{"formula": "PrAg₂Al₃", "sg": "P6/mmm", "xc": "r2SCAN", "bulk resistivity at room temperature [μΩ-cm]": 18.6}
{"formula": "Ti3NbC4", "sg": "I4/mmm", "xc": "r2SCAN", "bulk resistivity at room temperature [μΩ-cm]": 16.2}
{"formula": "ZrRhSn", "sg": "F-43m", "xc": "r2SCAN", "bulk resistivity at room temperature [μΩ-cm]": 108.0}
{"formula": "SmPd₄Au₄", "sg": "I4/mmm", "xc": "r2SCAN", "bulk resistivity at room temperature [μΩ-cm]": 7.0}
{"formula": "DyPdCuSi₂", "sg": "I4̄m2", "xc": "r2SCAN", "bulk resistivity at room temperature [μΩ-cm]": 11.2}
{"formula": "Mg₂HfIr₂Au", "sg": "P4/mmm", "xc": "r2SCAN", "bulk resistivity at room temperature [μΩ-cm]": 8.9}
{"formula": "Li₈Hg₂Sn", "sg": "R3̄m", "xc": "r2SCAN", "bulk resistivity at room temperature [μΩ-cm]": 30.3}
{"formula": "HfGeAs", "sg": "P4/nmm", "xc": "r2SCAN", "bulk resistivity at room temperature [μΩ-cm]": 20.1}